Formula; Symmetry; System; Method; Result
Ru3 Zn1; P-6m2; +2% biaxial strain in the (10-10) plane, other dimensions held; r2SCAN; "density of states N(E) averaged over approximately EF ± 0.2 eV 0.579 states/eV per atom; Fermi velocity averaged over the Fermi surface 5.049 10⁵ m/s; strain energy per atom 19.34 meV atom⁻¹; half-trace of the in-plane stress tensor (compression negative) 10.77 GPa"
Cr2 Lu1 Si2; I4/mmm; -; HSE06; net magnetization 0.00 μB/atom